Simulation summary

Crystal & Space group & Case & Theory & Result \\
\hline
Zr3Ir2In3 & P-62m & - & DFT (r2SCAN) & quadrupole coupling size (Ir) 518 MHz; highest NQR line (Ir) 259 MHz \\
tetragonal Nb₅Mo₄Ir & P4/mmm, tetragonal & Ir-193 Mossbauer data & DFT (r2SCAN) & quadrupole splitting (Ir) -3.75 mm/s; field gradient Vzz (Ir) -24.3 ×10²¹ V/m²; field gradient's asymmetry (Ir) 0.00 \\